DFT results

LiSrBr₃ (Cmcm) | r2SCAN, of the electrons alone, at long wavelengths | refractive index anisotropy (Δn): 0.017 | RI: 1.836
Li₃Ge₂Cl₇ (P-1) | r2SCAN, of the electrons alone, at long wavelengths | refractive index anisotropy (Δn): 0.187 | RI: 1.915
magnesium indium selenide (MgIn₂Se₄) (R-3m) | r2SCAN, of the electrons alone, at long wavelengths | refractive index anisotropy (Δn): 0.046 | RI: 2.516
NaZnP (P2₁3) | r2SCAN, of the electrons alone, at long wavelengths | refractive index anisotropy (Δn): 0.000 | RI: 2.806
Na₄CdSb₂ (R-3m) | r2SCAN, of the electrons alone, at long wavelengths | refractive index anisotropy (Δn): 0.592 | RI: 2.474
Na₄CaSb₂ (R-3m) | r2SCAN, of the electrons alone | refractive index anisotropy (Δn): 0.068 | RI: 2.785
Cs₂K₅O₂I₃ (I4/mmm) | r2SCAN, of the electrons alone, at long wavelengths | refractive index anisotropy (Δn): 0.056 | RI: 1.721
Na2Ca3Al2F14 (I213) | r2SCAN, of the electrons alone, at long wavelengths | refractive index anisotropy (Δn): 0.000 | RI: 1.410
HfSe₂Cl₂ (C2/m) | r2SCAN, of the electrons alone, at long wavelengths | refractive index anisotropy (Δn): 0.435 | RI: 2.363
Ba₂CaBr₆ (P-62m) | r2SCAN, of the electrons alone, at long wavelengths | refractive index anisotropy (Δn): 0.037 | RI: 1.910
2H-PbI2 (P-3m1) | r2SCAN, of the electrons alone, at long wavelengths | refractive index anisotropy (Δn): 0.316 | RI: 2.379; vs measured: refractive index = 2.7
LiZnI₆Br (P1) | r2SCAN, of the electrons alone, at long wavelengths | refractive index anisotropy (Δn): 0.949
CdZrO3 (Pnma) | r2SCAN, of the electrons alone, at long wavelengths | refractive index anisotropy (Δn): 0.031 | RI: 2.209
KBeAs (Cmcm) | HSE06, of the electrons alone, at long wavelengths | refractive index anisotropy (Δn): 0.611 | RI: 2.174
RbBr₂ (C2/m) | r2SCAN, of the electrons alone, at long wavelengths | refractive index anisotropy (Δn): 0.616 | RI: 1.841
NaLi₂Zn₃P₃ (Imm2) | r2SCAN, of the electrons alone, at long wavelengths | refractive index anisotropy (Δn): 0.011 | RI: 2.982